crystal & case & method & remark & result \\
\hline
non-crystalline SiOCN with 11 atom % H (represented by Si40O40N18C10H14) & reaction Si-N + HCl → Si-Cl + H-N of one molecule with one Si-N bond, at one 1.72 Å bond picked for a low transition state, with the attacked Si bonded to 1 O and 3 N, and the leaving N to 1 H and 2 Si at angles of 116° and 116° to the bond, in the product & r2SCAN+rVV10 & the glass is a bond-switching model; the attacked bond doesn't fully break & Bader charge of the attacked Si 3.10 e; Bader charge of the leaving N -1.73 e; Bader charge of the molecule's Cl -0.76 e; Bader charge of the transferred H 0.49 e \\
porous organosilicate glass (SiCOH) with two methyl groups to three Si (modelled as Si27C18O45H54) & reaction Si-O + HF → Si-F + H-O of one molecule with one Si-O bond, at one 1.62 Å bond picked as typical, with the attacked Si bonded to 3 O and 1 C, and the leaving O to 2 Si at an angle of 139° to the bond, at the transition state & r2SCAN+rVV10 & the glass is a bond-switching model; the highest of 2 saddles & Bader charge of the attacked Si 3.14 e; Bader charge of the leaving O -1.56 e; Bader charge of the molecule's F -0.83 e; Bader charge of the transferred H 0.69 e \\
hydrogenated amorphous silicon carbonitride (SiCN:H) with 39% H (modelled as Si36N22C28H54) & reaction Si-H + HCl → Si-Cl + H2 of one molecule with one Si-H bond, at one 1.5 Å bond picked as typical, with the attacked Si bonded to 1 H, 1 N and 2 C, and the leaving H to 1 Si, with the molecule beside it, before it reacts & r2SCAN+rVV10 & the glass is a bond-switching model & Bader charge of the attacked Si 2.77 e; Bader charge of the leaving H -0.67 e; Bader charge of the molecule's Cl -0.36 e; Bader charge of the transferred H 0.32 e \\
amorphous SiO2 (OH/Si = 1/6, modeled as Si36O75H6) & reaction Si-O + H2 → Si-H + H-O of one molecule with one Si-O bond, pre-reaction complex at a representative 1.62 Å Si–O bond, attacked Si coordinated by 4 O, leaving O by 2 Si at 131° to that bond & r2SCAN+rVV10 & the glass is a bond-switching model & Bader charge of the attacked Si 3.27 e; Bader charge of the leaving O -1.63 e; Bader charge of the molecule's attacking H 0.01 e; Bader charge of the transferred H -0.01 e \\
amorphous SiCN:H dielectric whose H atomic fraction is 21% (represented by Si46N32C26H28) & reaction Si-N + NH3 → Si-NH2 + H-N of one molecule with one Si-N bond, at one 1.86 Å bond picked as typical, with the attacked Si bonded to 2 N and 2 C, and the leaving N to 3 Si at angles of 117° and 128° to the bond, before the molecule comes & r2SCAN+rVV10 & the glass is a bond-switching model & Bader charge of the attacked Si 2.82 e; Bader charge of the leaving N -2.27 e \\
H-free a-SiO_xC_y with 9 at.% C (cell composition Si42C10O64) & reaction Si-O + H2O → Si-OH + H-O of one molecule with one Si-O bond, at one 1.68 Å bond picked for a low transition state and for a low product, with the attacked Si bonded to 3 O and 1 C, and the leaving O to 2 Si at an angle of 125° to the bond, with the molecule beside it, before it reacts & r2SCAN+rVV10 & the glass is a bond-switching model & Bader charge of the attacked Si 3.14 e; Bader charge of the leaving O -1.62 e; Bader charge of the molecule's O -1.22 e; Bader charge of the transferred H 0.62 e \\
hydrogenated amorphous silicon carbide (SiC:H) with 42% H (modelled as Si40C44H60) & reaction Si-H + H2O → Si-OH + H2 of one molecule with one Si-H bond, at one 1.49 Å bond picked for a low transition state, with the attacked Si bonded to H at 1.49, C at 1.85, C at 1.93 and C at 1.97 Å, and the leaving H to 1 Si, in the product & r2SCAN+rVV10 & the glass is a bond-switching model & Bader charge of the attacked Si 2.83 e; Bader charge of the molecule's O -1.45 e \\
carbon-doped oxide (SiCOH) with one CH3 per Si (amorphous Si22C22O33H66 model) & reaction Si-CH3 + NH3 → Si-NH2 + CH4 of one molecule with one Si-CH3 bond, final state, single site selected for low ETS, initially d(Si–C) = 1.84 Å, attacked Si bonded to 3 O + 1 C, leaving C to 3 H + 1 Si at θ = 110°, 111°, 113° from this bond & r2SCAN+rVV10 & the glass is a bond-switching model & Bader charge of the attacked Si 3.23 e; Bader charge of the molecule's N -1.63 e \\
organosilicate glass (SiCOH) with 25% of its bridges as Si-CH2-Si (Si32C16O48H32 model) & reaction Si-C + NH3 → Si-NH2 + H-C of one molecule with one Si-C bond, final state, single site selected for low ETS, initially d(Si–C) = 1.88 Å, attacked Si bonded to 1 O + 3 C, leaving C to 2 H + 2 Si at θ = 103°, 112°, 120° from this bond & r2SCAN+rVV10 & the glass is a bond-switching model & Bader charge of the attacked Si 3.01 e; Bader charge of the leaving C -0.76 e; Bader charge of the molecule's N -1.68 e; Bader charge of the transferred H 0.06 e \\
amorphous hydrogenated silicon nitride (SiN:H) with 20 atomic percent hydrogen (simulation cell Si44N62H26) & reaction Si-H + HBr → Si-Br + H2 of one molecule with one Si-H bond, at one 1.48 Å bond picked for a low product, with the attacked Si bonded to 1 H and 3 N, and the leaving H to 1 Si, with the molecule beside it, before it reacts & r2SCAN+rVV10 & the glass is a bond-switching model & Bader charge of the attacked Si 2.96 e; Bader charge of the leaving H -0.66 e; Bader charge of the molecule's Br -0.28 e; Bader charge of the transferred H 0.23 e \\